{"formula": "LiCuRuBr6", "sg": "R3", "xc": "HLE16", "maximum spin magnetic moment on a single atom [Bohr magnetons]": 1.366}
{"formula": "Hg4SeTe3", "sg": "Pmn2_1", "case": "P_Se defect, substituted fraction x = 1/4", "xc": "r²SCAN", "energy of substitution [eV]": 1.21}
{"formula": "Mg3Sc5MnSi6", "sg": "Amm2", "case": "close pair", "xc": "GGA-PBEsol", "mean density of states in a window of roughly ±0.4 eV centred on EF [states/eV per atom]": 0.509, "spin polarization ratio near the Fermi energy [%]": -2.15, "net spin magnetic moment per cell [Bohr magnetons]": 4.301, "maximum spin magnetic moment on a single atom [Bohr magnetons]": 2.450, "pair interaction energy (negative = attractive) [eV]": -0.417}
{"formula": "TiNb2Ru6Al3", "sg": "I4/mmm", "xc": "rev-vdW-DF2", "mean density of states in a window of roughly ±0.4 eV centred on EF [states/eV per atom]": 0.490}
{"formula": "PtPd9Au2", "sg": "P4/mmm", "case": "v_Au (q = 0) defect, vs. pure elements, 24 atoms/cell", "xc": "HSE", "remark": "doubtful: it includes the strain energy of another functional's geometry", "ΔEf [eV]": 1.66}
{"formula": "Lu3ScC2F4", "sg": "Cm", "xc": "GGA-PBEsol", "remark": "doubtful", "average electronic part of the relative permittivity": 7.318, "long-wavelength index of refraction (isotropic average)": 2.705}
{"formula": "Ba3Sc2WO9", "sg": "P-3m1", "case": "v_O (q = 0) defect (next to 1 W), 30-site supercell", "xc": "r²SCAN", "remark": "doubtful", "maximum spin magnetic moment on a single atom [Bohr magnetons]": 0.225}
{"formula": "SnSb11", "sg": "P3m1", "case": "Bi substituting for Sn, 1 in 4", "xc": "r2SCAN+SOC", "remark": "doubtful: it includes the strain energy of another functional's geometry", "energy of substitution [eV]": -0.03}
{"formula": "L10 AuCu", "case": "Cr_Au defect, substituted fraction x = 1/16", "xc": "GGA-PBEsol", "a-axis lattice constant [Å]": 2.817, "cell length c [Å]": 3.559, "mean dopant-site bond length (CN = 12) [Å]": 2.693, "lattice volume change on a per-atom basis [%]": -0.528}
{"formula": "Ti2AlC", "sg": "R-3m", "case": "v_Ti (q = 0) defect, 28-site supercell", "xc": "GGA-PBEsol", "mean density of states in a window of roughly ±0.4 eV centred on EF [states/eV per atom]": 0.532}
{"formula": "Zr4NiSi4", "sg": "C2/m", "case": "v_Si (q = 0) defect (10-fold site), 27-site supercell", "xc": "HSE", "remark": "doubtful: the average over energy may be far from the value at the Fermi level itself, and can even change the other way", "mean density of states in a window of roughly ±0.4 eV centred on EF [states/eV per atom]": 0.399}
{"formula": "TiSi2C3(11-20)", "sg": "P3m1", "case": "7.8 Å thick film", "xc": "r2SCAN+rVV10", "electron affinity [eV]": 3.96}